Relaxed structures from a DFT study of interstitial In near the interface of amorphous Al2O3 on amorphous InGaZn4O7

They can include metastable forms and reference structures, such as a clean host or a free molecule. Learned potentials proposed many of the starting structures, and made any amorphous part.

A periodic cell (Al104Ga22In23O310Zn88, charge +1), relaxed in HSE06:
547
Lattice="11 11 0 -11 11 0 0 0 25.5228" pbc="T T T"
Al -7.396 12.333 0.016
Al 3.59 12.323 0.034
Zn 3.567 15.337 0.027
Zn 3.581 4.41 0.063
O 5.505 14.846 0.144
O -2.541 18.657 0.059
Zn 0.431 1.338 0.218
O -2.447 7.746 0.167
Zn 4.886 8.432 0.24
Zn 0.534 12.316 0.196
O -5.389 15.045 0.191
Al -0.331 15.551 0.341
Zn 2.362 17.927 0.304
Al -0.289 4.588 0.397
Zn 2.159 6.965 0.39
Zn -0.5 7.91 0.439
Zn -5.88 8.63 0.364
O 7.399 9.899 0.502
Ga -4.371 11.48 0.491
Ga 6.586 11.525 0.514
O -4.003 9.713 0.557
In -3.547 16.708 0.64
In -3.411 5.832 0.672
O -7.78 8.823 0.749
In -0.541 18.908 0.695
O 3.118 8.829 0.773
O 2.993 5.628 1.442
O -4.98 7.196 1.429
O 5.936 7.261 1.371
Zn -2.384 13.219 1.449
O 3.031 16.574 1.408
Zn 8.571 13.39 1.454
O -7.052 12.893 1.667
O 3.935 12.859 1.682
O -0.557 12.538 1.842
O -0.708 1.832 2.113
O -3.295 4.08 2.077
O 0.861 7.619 2.105
In 7.688 8.412 2.055
In -3.249 8.466 2.112
O -4.168 12.325 2.103
O 6.825 12.421 2.087
O -3.21 14.885 2.093
O -0.123 15.471 2.124
O -0.151 4.582 2.197
O 0.987 18.54 2.187
In -5.27 14.184 2.285
In 5.676 14.248 2.265
Zn 4.436 6.543 2.417
O -2.499 17.493 2.411
Zn 4.469 17.528 2.389
O -1.26 20.111 2.431
Zn 10.614 10.941 2.509
Zn 1.377 5.737 2.632
O -2.297 6.645 2.596
Zn -8.556 8.945 2.597
Zn 2.342 8.909 2.645
Zn 1.423 16.639 2.588
Zn -0.245 10.889 2.832
O -1.47 9.391 2.941
O -9.354 10.713 2.984
O 1.703 10.701 3.03
Ga -7.963 12.003 3.025
Ga 3.066 11.966 3.063
Zn 0.341 13.77 3.176
Zn 0.356 2.872 3.289
O -6.091 15.899 3.304
O 4.84 15.891 3.337
Zn -0.544 7.7 3.539
O -7.19 7.924 3.626
O 3.816 7.958 3.637
O -4.054 9.591 3.628
O 7.064 9.654 3.564
In -2.04 15.812 3.601
In -2.036 4.851 3.654
Zn -0.421 18.8 3.705
O 2.203 2.476 3.837
O -6.647 11.036 3.835
O 4.441 11.032 3.844
O 2.195 13.455 3.81
Zn -4.733 11.628 3.863
Zn 6.307 11.748 3.877
Zn 5.33 9 4.418
O -5.474 13.561 4.366
O 5.549 13.584 4.376
O 1.994 5.486 4.488
Zn -5.677 8.903 4.464
O 1.988 16.467 4.468
Ga -2.368 10.03 4.585
Ga 8.575 10.089 4.636
O 10.177 11.095 4.587
In 3.48 3.877 4.656
O -0.784 14.364 4.704
In 3.438 14.854 4.699
O -0.8 3.421 4.823
Zn -5.244 5.723 4.847
O -0.727 11.164 4.801
Zn -5.203 16.746 4.83
O 0.919 8.379 4.868
O -0.992 17.247 4.917
Zn -9.987 10.402 4.964
O 0.964 19.428 4.97
O -1.022 6.311 5.061
Zn 2.622 7.354 5.102
Zn 2.631 18.322 5.095
O -3.415 5.038 5.284
Zn 0.962 10.306 5.314
O -3.34 11.448 5.335
O -3.384 16.04 5.278
O 7.638 11.476 5.407
O 6.4 7.42 5.508
O -1.932 19.546 5.453
O -4.668 7.375 5.578
Zn -6.806 11.439 5.734
Zn 4.258 11.468 5.741
In 0.399 15.824 5.73
In 0.416 4.863 5.792
O -2.086 8.635 5.752
Ga -2.83 17.865 5.834
Zn -1.566 1.629 5.874
Ga -2.888 6.878 5.913
Zn -1.575 12.585 5.912
O 4.682 4.685 6.086
O 4.657 15.654 6.117
O -5.901 9.76 6.183
O 5.149 9.767 6.183
O -8.683 11.187 6.177
O 2.417 11.228 6.224
In -4.562 14.222 6.19
In 6.45 14.252 6.215
In -0.284 7.93 6.601
O 1.844 3.596 6.694
O 1.835 14.589 6.671
In -0.257 18.969 6.683
O 3.273 7.765 6.869
Zn -4.378 10.84 6.899
O 3.247 18.745 6.87
Zn 1.526 1.674 7.03
Zn 6.611 10.88 6.986
O -5.675 12.468 6.997
O 5.345 12.493 7.029
Zn 1.529 12.672 7.048
O -2.829 13.452 7.147
Zn 5.362 8.157 7.218
O 8.178 13.46 7.162
Zn -5.702 8.179 7.266
O 0.717 9.505 7.444
O 0.574 17.145 7.412
O -0.312 1.471 7.544
O 0.582 6.189 7.457
Zn -8.321 9.59 7.46
Zn 2.761 9.603 7.485
O -0.295 12.494 7.592
O -2.156 18.075 7.634
O -2.249 6.949 7.73
O 0.714 20.395 7.705
Zn 4.693 5.133 7.976
Zn 4.699 16.153 7.998
Zn 2.348 6.804 8.248
O -4.752 15.038 8.206
O 6.267 15.075 8.22
Zn 2.328 17.805 8.259
Zn -1.295 2.869 8.537
Ga 1.993 3.838 8.55
O -5.383 6.792 8.549
O 5.639 6.77 8.519
O -4.244 9.691 8.45
O 6.781 9.659 8.462
Zn -1.296 13.877 8.54
Ga 1.981 14.85 8.531
Zn 0.034 10.853 8.65
Zn -6.767 12.174 8.579
Zn 4.238 12.211 8.602
Zn 0.027 21.886 8.68
Zn -4.004 13.363 8.808
Zn 7.01 13.408 8.838
Zn -3.674 5.659 8.857
O -7.188 10.296 8.9
O 3.852 10.321 8.933
O -8.442 13.117 8.906
O 2.556 13.134 8.908
Zn -3.712 16.616 8.882
Zn -0.732 5.734 8.986
Zn -0.713 16.73 8.968
O 3.134 5.136 9.126
In -2.688 8.549 9.135
O 3.124 16.131 9.126
In 8.358 8.546 9.167
O -2.195 4.487 9.347
O -2.197 15.506 9.317
O 0.409 4.009 9.429
O 0.407 15.018 9.429
O -1.489 10.142 9.699
O 9.501 10.169 9.733
O 2.374 7.76 9.864
O -5.314 12.407 9.931
O 5.698 12.424 9.943
O 2.405 18.715 9.903
Zn -5.29 10.263 10.11
Zn 5.713 10.262 10.108
O -2.426 13.066 10.075
O 8.584 13.065 10.094
O -0.521 7.134 10.293
O -9.829 10.998 10.284
O 1.182 10.97 10.25
O -0.531 18.135 10.278
O -3.446 7.119 10.419
Zn -5.464 7.297 10.413
Zn 5.542 7.3 10.389
O -3.44 18.095 10.395
In -8.151 9.624 10.682
In 2.861 9.628 10.703
Ga -2.416 11.393 10.83
Ga 8.566 11.404 10.864
In -8.844 12.705 11.001
In 2.147 12.698 10.987
Ga -2.562 3.697 11.12
Ga 1.117 7.274 11.082
Ga -2.563 14.687 11.109
Ga 1.104 18.274 11.086
Zn 3.488 5.115 11.241
O -6.227 8.87 11.246
O 4.776 8.854 11.242
Zn 3.479 16.12 11.238
O -4.383 14.901 11.343
Zn 0.42 4.408 11.398
Zn -0.206 9.974 11.406
O -3.803 10.406 11.376
O 7.177 10.409 11.393
Ga -5.585 13.476 11.394
Ga 5.411 13.488 11.407
O 6.618 14.905 11.364
Zn 0.423 15.405 11.397
Zn -0.206 21.001 11.424
O -7.282 14.192 11.507
O 3.71 14.193 11.505
Zn -1.998 6.975 11.733
Zn -2.003 17.96 11.733
O -7.499 11.322 11.812
O 3.488 11.327 11.827
O -1.391 15.936 11.839
O -1.386 4.946 11.854
O 4.967 6.156 11.933
O -6.045 6.157 11.951
O 1.728 5.776 12.059
O 1.218 8.826 12.056
O 1.713 16.774 12.068
O 1.204 19.83 12.051
O 0.738 2.668 12.176
O -1.182 11.448 12.165
O 9.789 11.439 12.215
O 0.742 13.665 12.168
O -1.575 8.67 12.656
O -1.586 19.653 12.657
Zn -4.525 5.309 12.788
Zn -4.523 16.298 12.779
O -2.537 2.649 12.9
O -2.535 13.64 12.887
Zn -6.265 7.867 12.982
Zn 4.741 7.856 12.979
Zn -3.243 9.589 13.03
Zn 7.762 9.592 13.039
O -5.36 12.633 13.128
O 5.634 12.642 13.142
Ga -0.803 12.989 13.135
Ga -0.806 1.997 13.152
Al -6.871 11.534 13.415
Al 4.124 11.541 13.427
O -2.993 6.249 13.616
O -2.993 17.24 13.607
Zn 0.036 8.585 13.704
Zn 0.032 19.584 13.701
Zn -1.329 5.294 13.806
Zn -1.325 16.292 13.798
O 3.022 7.538 13.891
O 3.014 18.54 13.888
Al 2.021 6.076 14.043
Al 2.019 17.074 14.039
O -4.652 8.332 14.105
O 6.349 8.332 14.101
Ga -3.878 13.419 14.114
Ga 7.12 13.429 14.124
Zn -6.688 14.255 14.075
Zn 4.316 14.258 14.088
Zn 1.577 2.69 14.159
O 2.729 4.431 14.241
O 0.238 6.672 14.244
Zn 1.578 13.691 14.155
O 2.735 15.433 14.241
O 0.234 17.673 14.243
O -6.767 9.989 14.339
O 4.232 9.99 14.341
O -7.803 12.661 14.281
O 3.196 12.664 14.302
O -4.814 15.065 14.334
O 6.19 15.073 14.346
O 0.202 1.261 14.446
O -0.47 3.739 14.405
O 0.198 12.256 14.436
O -0.462 14.738 14.393
O -3.783 10.642 14.614
O 7.217 10.641 14.62
O 1.249 9.636 14.853
O 1.245 20.635 14.855
Al -3.432 7.319 14.979
Al -8.138 8.927 14.951
Al 2.864 8.925 14.954
Al -3.432 18.315 14.968
Al 5.795 9.762 15.25
Al -5.204 9.762 15.254
Al -10.627 11.007 15.574
Al 0.374 11.007 15.569
O -3.197 12.887 15.767
O 7.799 12.888 15.778
O -1.972 18.832 15.849
O -1.963 7.828 15.851
O 4.345 5.682 16.009
O 1.837 6.014 16.004
O -1.28 10.424 15.965
O 9.718 10.425 15.968
Al -2.868 11.18 15.984
Al 8.129 11.181 15.99
O 4.35 16.687 16.017
O 1.835 17.008 16
Al -0.239 3.774 16.119
Al 0.198 6.708 16.067
Al -0.236 14.775 16.109
Al -5.107 15.771 16.051
Al 5.898 15.775 16.063
Al 0.203 17.705 16.064
Al 2.97 4.427 16.15
O -4.184 6.372 16.234
O -6.408 14.239 16.159
O 4.599 14.243 16.169
Al 2.969 15.434 16.152
O -4.191 17.369 16.218
O 1.494 3.257 16.268
O 1.496 14.262 16.265
O -0.891 5.42 16.597
O -7.813 8.413 16.593
O 3.179 8.411 16.599
O -5.668 11.158 16.557
O 5.33 11.162 16.56
O -0.893 16.421 16.584
O -4.639 8.895 16.699
O 6.347 8.892 16.695
O -3.606 4.154 16.987
Al -1.269 8.965 16.969
O -3.605 15.153 16.97
Al -1.268 19.962 16.965
O 0.329 8.189 17.072
O -10.097 11.538 17.082
O 0.909 11.544 17.072
Al -6.158 12.777 17.109
Al 4.843 12.781 17.117
O 0.329 19.185 17.073
O -1.149 13.88 17.244
O -1.152 2.877 17.255
Al 3.487 6.492 17.389
Al 3.509 17.485 17.407
Al 1.618 2 17.538
Al -2.451 5.364 17.545
Al 1.621 13.004 17.533
Al -3.038 13.535 17.521
Al 7.964 13.539 17.53
Al -2.454 16.364 17.526
O -3.263 11.007 17.726
O 7.734 10.995 17.732
Al 6.407 7.446 17.778
Al -4.579 7.451 17.793
Al 1.916 8.646 17.835
Al 1.925 19.643 17.826
O 3.066 4.723 17.933
O -7.713 12.53 17.94
O 3.287 12.533 17.946
O 3.076 15.718 17.938
Al -4.916 10.238 17.972
Al 6.074 10.231 17.965
O -4.832 13.333 18.204
O 6.172 13.323 18.22
O -5.981 6.56 18.441
O 5.003 6.563 18.423
O -3.228 6.584 18.572
O 2.402 7.184 18.624
O -3.236 17.585 18.551
O 2.412 18.185 18.621
O -1.517 9.431 18.669
O -1.507 20.432 18.668
O -8.781 10.023 18.838
O 2.206 10.029 18.843
O 1.09 2.936 18.933
O 1.097 13.937 18.932
Al -0.804 3.072 19.108
O -1.833 4.57 19.102
O -5.001 8.815 19.076
O 5.983 8.814 19.073
O -2.207 12.895 19.082
O 8.79 12.89 19.093
Al -0.804 14.073 19.094
O -1.834 15.576 19.087
Al -2.064 11.135 19.232
Al 8.939 11.132 19.228
Al -7.669 11.332 19.241
Al 3.314 11.335 19.247
O -5.911 11.123 19.317
O 5.072 11.109 19.323
Al 2.5 4.178 19.479
Al 2.518 15.173 19.488
Al -5.269 14.089 19.715
Al 5.749 14.079 19.735
O -4.558 15.686 20.042
O -4.547 4.675 20.067
O 1.133 5.273 20.087
Al -5.805 5.919 20.075
Al 5.173 5.916 20.05
Al -1.001 8.506 20.063
O -7.064 14.111 20.1
O 3.953 14.083 20.116
O 1.141 16.281 20.073
Al -2.837 16.616 20.126
Al -0.987 19.498 20.051
Al -2.818 5.619 20.154
O 0.724 8.4 20.153
O 0.734 19.399 20.154
Al 2.018 6.943 20.33
O -0.323 11.24 20.272
O 10.673 11.243 20.277
Al 2.037 17.942 20.327
Al -9.811 10.142 20.406
Al 1.181 10.13 20.428
O -1.707 18.012 20.444
O -1.682 7.002 20.459
Al 5.026 8.63 20.549
O 3.562 5.581 20.637
Al -5.939 8.629 20.56
O -3.243 10.809 20.554
O 7.755 10.788 20.552
O 3.576 16.553 20.631
Al 6.09 11.308 20.829
O -8.552 11.419 20.777
O 2.451 11.406 20.796
Al -4.899 11.341 20.851
O -0.478 14.023 20.934
O -0.476 3.02 20.951
O -7.667 8.305 20.964
O 3.302 8.333 20.967
O -5.108 13.063 21.141
O -5.135 7.141 21.186
O 5.84 7.139 21.16
O 5.916 13.031 21.161
Al 0.582 4.334 21.442
Al 0.574 15.34 21.415
O -1.477 9.187 21.648
O -5.692 9.975 21.648
Al -0.256 1.424 21.675
O 5.312 9.953 21.668
Al -0.266 12.423 21.658
O -1.44 20.188 21.651
Al -6.759 13.635 21.842
Al 4.258 13.609 21.852
O -2.603 5.537 22.029
O 2.191 14.744 22.042
O -2.618 16.533 22.012
O 2.206 3.752 22.063
O 1.836 6.631 22.137
O 1.846 17.618 22.131
Al -1.971 7.285 22.182
Al -2.596 10.486 22.221
Al 8.406 10.467 22.203
Al -1.995 18.261 22.164
O -10.012 10.046 22.337
O 0.964 10.045 22.372
Al 3.285 5.342 22.507
O -1.767 12.125 22.528
O 9.222 12.104 22.537
Al 3.286 16.309 22.497
Al -8.644 11.322 22.571
Al 2.343 11.307 22.584
Al -7.995 8.04 22.727
Al 2.952 8.07 22.732
O -7.037 12.138 22.756
O 3.97 12.12 22.777
O -6.278 15.093 22.798
O 4.713 15.059 22.818
O 1.071 1.618 22.924
O 7.609 8.015 22.902
O 1.06 12.605 22.916
O -0.198 4.79 22.982
Al 5.977 7.212 23.017
O -3.363 7.916 23.003
O -4.165 11.319 22.987
O 6.856 11.268 23.023
O -0.201 15.774 22.968
Al -5.015 7.2 23.076
O -6.774 6.79 23.155
O 4.216 6.86 23.164
O -0.569 18.42 23.225
Al -0.321 20.204 23.245
O -0.566 7.475 23.262
Al -2.039 15.568 23.338
Al -2.026 4.59 23.363
Al -0.398 9.291 23.357
Al -5.927 10.557 23.368
Al 5.056 10.559 23.381
O -3.445 14.372 23.393
O 7.548 14.402 23.378
O -7.726 9.82 23.458
O 3.27 9.823 23.487
Al 7.843 12.688 23.48
Al -3.104 12.649 23.551
Al 0.834 17.319 23.646
Al 0.82 6.346 23.654
Al 1.684 3.27 23.804
Al 1.624 14.245 23.76
O -2.047 9.938 23.885
O 9.027 9.888 23.888
Al -4.948 15.238 23.958
Al 6.037 15.223 24.001
O 2.3 5.108 24.094
O -5.242 8.851 24.072
O 2.269 16.075 24.088
O -4.437 16.899 24.122
O -4.454 5.874 24.226
O 1.923 7.861 24.208
O 5.788 8.863 24.153
O 1.971 18.829 24.202
Al -3.304 8.875 24.539
Al 7.652 8.854 24.506
O 3.001 13.704 24.735
O -7.884 13.761 24.726
Al -8.841 9.566 24.966
Al 2.075 9.557 24.982
O 0.316 20.4 24.989
O 0.266 9.526 25.072
O -5.958 11.399 25.069
O 5.02 11.36 25.101
O 0.387 14.144 25.1
O -1.934 15.726 25.119
O 0.517 3.209 25.193
O -1.904 4.7 25.153
O 7.966 12.505 25.227
O -2.997 12.46 25.274
O 0.327 6.158 25.422
O 0.34 17.137 25.438
Zn 9.494 10.948 25.487
O -8.822 11.307 25.452
O 2.148 11.305 25.46
